Simulation summary

HISS predicts that a Si vacancy near the interface of pseudomorphic Si on Si0.75Ge0.25(001) (7.4 Å into the Si from interface 1, at a site bonded to 4 Si) (remark: one site in one model; shallow levels aren't counted) has a stable charge state q at E_F = E_V (Si0.75Ge0.25) of 1 e and a stable defect charge state at E_F = E_C of Si0.75Ge0.25 of -2 e. r2SCAN gives a Si vacancy near the interface of SiO2 on Si0.75Ge0.25(110) strained to Si (8.5 Å into the Si0.75Ge0.25 from interface 2, at a site bonded to 1 Ge + 3 Si) (remark: one site in one model; shallow levels aren't counted; a nearby site is lower; a lower state of another sort isn't counted) a stable charge state q at E_F = E_V (Si0.75Ge0.25) of 0.00 e and a stable defect charge state at E_F = E_C of Si0.75Ge0.25 of -1 e.